DFT results

Within PBEsol, Mo-doped polar orthorhombic (Pca2_1) Hf0.5Zr0.5O2 with Mo on 12.5% of the cation sites and compensating vacancies on 6.25% of the cation sites (stress-free, one quasi-random Zr14Hf12Mo4O64 cell, uniform polarization reversal with oxygen crossing the cation planes, through Pbcm) (remark: the same calculation in r2SCAN+rVV10 missed its lab check; real films switch at far lower fields) is found to have an intrinsic coercive field from the path's steepest slope (forward) of 23.6 MV/cm and an intrinsic coercive field from the path's steepest slope (backward) of 26.6 MV/cm. w-GaN:La with La at 4.17% of cation sites (stress-free, one quasi-random Ga46La2N48 cell, uniform polarization reversal through the layered hexagonal structure) was studied in PBEsol (remark: the same calculation in r2SCAN+rVV10 missed its lab check; real films switch at far lower fields), where its intrinsic coercive field from the path's steepest slope (forward) equals 37.5 MV/cm and its intrinsic coercive field from the path's steepest slope (backward) equals 37.5 MV/cm. Within PBEsol, w-Al0.75Sc0.25N:B with B at 8.33% of cation sites ((0001) film at 0% biaxial strain, one quasi-random Al32Sc12B4N48 cell, uniform polarization reversal through the layered hexagonal structure) (remark: the same calculation in r2SCAN+rVV10 missed its lab check; real films switch at far lower fields) is found to have an intrinsic coercive field from the path's steepest slope (forward) of 17.7 MV/cm and an intrinsic coercive field from the path's steepest slope (backward) of 20.1 MV/cm. w-Al0.75Sc0.25N:In with In at 16.7% of cation sites (stress-free, one quasi-random Al28Sc12In8N48 cell, uniform polarization reversal through the layered hexagonal structure) was studied in PBEsol (remark: the same calculation in r2SCAN+rVV10 missed its lab check; real films switch at far lower fields), where its intrinsic coercive field from the path's steepest slope (forward) equals 17.4 MV/cm and its intrinsic coercive field from the path's steepest slope (backward) equals 18.1 MV/cm.